Calculated properties

At the r2SCAN-D4//ωB97X-D3(BJ) level, gaseous BFBr2 (name: dibromofluoroborane) (remark: not checked against measurements) shows an adiabatic electron affinity EA_ad of 0.68 eV and a vertical detachment energy of the anion of 2.07 eV. At the ωB97M-V//ωB97X-D3(BJ) level, gaseous Ge(CH2tBu)Cl2 (name: dichloro(neopentyl)germanium) (remark: not checked against measurements) shows an adiabatic electron affinity EA_ad of 2.89 eV. At the ωB97M-V//ωB97X-D3(BJ) level, gaseous CHF2Br (name: bromodifluoromethane) (remark: not checked against measurements) shows an adiabatic electron affinity for forming the anion as weakly bound fragments of 0.80 eV. According to ωB97M-V//ωB97X-D3(BJ), gaseous InCl(dmp) (name: chloro(3-dimethylaminopropyl)indium) (remark: not checked against measurements) has an adiabatic electron affinity EA_ad of 1.67 eV. At the ωB97M-V//ωB97X-D3(BJ) level, gaseous SiH3CH (remark: not checked against measurements) shows an adiabatic electron affinity EA_ad of 1.13 eV. According to CCSD(T)//ωB97X-D3(BJ), gaseous CF3CH2I (name: 1,1,1-trifluoro-2-iodoethane) (remark: not checked against measurements) has an adiabatic electron affinity EA_ad of 1.03 eV and a vertical detachment energy of the anion of 2.64 eV. According to ωB97M-V//ωB97X-D3(BJ), gaseous HfF3(OMe2) (name: (dimethyl ether)trifluorohafnium) (remark: not checked against measurements) has an adiabatic electron affinity EA_ad of 0.61 eV. According to PBE0-D3(BJ)//ωB97X-D3(BJ), gaseous Hf(NEt2)3 (name: tris(diethylamido)hafnium) (remark: not checked against measurements; more diffuse functions might bind the anion more) has an adiabatic electron affinity EA_ad of 0.01 eV and a vertical detachment energy of the anion of 0.04 eV. At the B2GP-PLYP-D3(BJ)//ωB97X-D3(BJ) level, gaseous AuF2 (name: gold difluoride) (remark: not checked against measurements; includes a large, rough spin-orbit shift; an electronic state is unsure) shows an adiabatic electron affinity EA_ad of 4.38 eV. According to r2SCAN-D4//ωB97X-D3(BJ), gaseous Zn(OH)(Me-amd) (name: (N,N'-dimethylacetamidinato)(hydroxo)zinc) (remark: not checked against measurements; the ion is at best metastable; a dipole-bound anion wouldn't show in this basis) has an adiabatic electron affinity EA_ad of -0.11 eV. At the r2SCAN-D4//ωB97X-D3(BJ) level, gaseous Hf(MeCp)2 (name: bis(methylcyclopentadienyl)hafnium) (remark: not checked against measurements; a ground state's spin is unsure; more diffuse functions might bind the anion more) shows an adiabatic electron affinity EA_ad of 0.37 eV. At the B2GP-PLYP-D3(BJ)//ωB97X-D3(BJ) level, gaseous SiF3(Me-amd) (name: (N,N'-dimethylacetamidinato)trifluorosilane) (remark: not checked against measurements; the ion is at best metastable; a dipole-bound anion wouldn't show in this basis) shows an adiabatic electron affinity EA_ad of -0.12 eV. At the ωB97M-V//ωB97X-D3(BJ) level, gaseous SiMe2(Me-amd) (name: (N,N'-dimethylacetamidinato)dimethylsilicon) (remark: not checked against measurements) shows an adiabatic EA with rearrangement of the anion of 0.82 eV. According to ωB97M-V//ωB97X-D3(BJ), gaseous SnMe2(CH2tBu) (name: dimethyl(neopentyl)tin) (remark: not checked against measurements) has an adiabatic electron affinity EA_ad of 1.66 eV. According to CCSD(T)//ωB97X-D3(BJ), gaseous AcOEt (name: ethyl acetate) (remark: not checked against measurements; the ion is at best metastable) has an adiabatic electron affinity for forming the anion as weakly bound fragments of -0.31 eV. According to PBE0-D3(BJ)//ωB97X-D3(BJ), gaseous BMe2Br (name: bromodimethylborane) (remark: not checked against measurements; the ion is at best metastable) has an adiabatic electron affinity EA_ad of -0.14 eV and a vertical detachment energy of the anion of 0.75 eV. According to PBE0-D3(BJ)//ωB97X-D3(BJ), gaseous PhPO3H2 (name: phenylphosphonic acid) (remark: not checked against measurements; the ion is at best metastable) has an adiabatic electron affinity EA_ad of 0.03 eV and a vertical detachment energy of the anion of 0.42 eV. At the ωB97M-V//ωB97X-D3(BJ) level, gaseous AlMe2(NiPr2) (name: (diisopropylamido)dimethylaluminium) (remark: not checked against measurements; the ion is at best metastable) shows an adiabatic electron affinity EA_ad of -0.33 eV and a vertical detachment energy of the anion of 0.36 eV. According to CCSD(T)//ωB97X-D3(BJ), gaseous Co(NH2)2 (name: diamidocobalt) (remark: not checked against measurements; spin-contaminated) has an adiabatic electron affinity EA_ad of 1.00 eV and a vertical detachment energy of the anion of 1.19 eV. According to B2GP-PLYP-D3(BJ)//ωB97X-D3(BJ), gaseous Mn(CO)3 (name: tricarbonylmanganese) (remark: not checked against measurements; spin-contaminated; a ground state's spin is unsure) has an adiabatic electron affinity EA_ad of 0.64 eV. At the B2GP-PLYP-D3(BJ)//ωB97X-D3(BJ) level, gaseous Ta(NMe2)2 (name: bis(dimethylamido)tantalum) (remark: not checked against measurements; spin-contaminated) shows an adiabatic electron affinity EA_ad of -0.05 eV and a vertical detachment energy of the anion of 0.27 eV. At the B2GP-PLYP-D3(BJ)//ωB97X-D3(BJ) level, gaseous Si(NHtBu) (name: (tert-butylamido)silicon) (remark: not checked against measurements; a ground state's spin is unsure; the ion is at best metastable) shows an adiabatic electron affinity EA_ad of 0.00 eV and a vertical detachment energy of the anion of 0.23 eV. According to PBE0-D3(BJ)//ωB97X-D3(BJ), gaseous ZnMe(OtBu) (name: (tert-butoxo)(methyl)zinc) (remark: not checked against measurements; the ion is at best metastable) has an adiabatic electron affinity EA_ad of -0.15 eV and a vertical detachment energy of the anion of 0.86 eV. At the r2SCAN-D4//ωB97X-D3(BJ) level, gaseous AlH2(iBu) (name: dihydrido(isobutyl)aluminium) (remark: not checked against measurements) shows an adiabatic electron affinity EA_ad of 0.43 eV and a vertical detachment energy of the anion of 1.05 eV. According to CCSD(T)//ωB97X-D3(BJ), gaseous NbH (name: niobium monohydride) (remark: not checked against measurements; a ground state's spin is unsure) has an adiabatic electron affinity EA_ad of 0.84 eV and a vertical detachment energy of the anion of 0.84 eV. At the r2SCAN-D4//ωB97X-D3(BJ) level, gaseous HfMe (name: methylhafnium) (remark: not checked against measurements; more diffuse functions might bind the anion more; the ion is at best metastable) shows an adiabatic electron affinity EA_ad of 0.29 eV and a vertical detachment energy of the anion of 0.35 eV. At the ωB97M-V//ωB97X-D3(BJ) level, gaseous Sb(SiMe3)3 (name: tris(trimethylsilyl)antimony) (remark: not checked against measurements; the ion is at best metastable) shows an adiabatic electron affinity EA_ad of -0.47 eV and a vertical detachment energy of the anion of 1.03 eV. At the ωB97M-V//ωB97X-D3(BJ) level, gaseous BMe(OSiMe3) (name: methyl(trimethylsiloxo)boron) (remark: not checked against measurements) shows an adiabatic EA with rearrangement of the anion of 1.24 eV. At the ωB97M-V//ωB97X-D3(BJ) level, gaseous CH3OCH2CH2OCH2 (remark: not checked against measurements) shows an adiabatic electron affinity EA_ad of 0.12 eV. At the ωB97M-V//ωB97X-D3(BJ) level, gaseous AlMe(acac) (name: (acetylacetonato)(methyl)aluminium) (remark: not checked against measurements; a ground state's spin is unsure) shows an adiabatic electron affinity EA_ad of 0.75 eV and a vertical detachment energy of the anion of 1.08 eV. According to B2GP-PLYP-D3(BJ)//ωB97X-D3(BJ), gaseous Si(tBu)F2 (name: (tert-butyl)difluorosilicon) has an adiabatic electron affinity EA_ad of 1.64 eV. At the B2GP-PLYP-D3(BJ)//ωB97X-D3(BJ) level, gaseous ZnEt2(PMe3) (name: diethyl(trimethylphosphine)zinc) (remark: not checked against measurements; the ion is at best metastable; a dipole-bound anion wouldn't show in this basis) shows an adiabatic electron affinity for forming the anion as weakly bound fragments of -0.64 eV.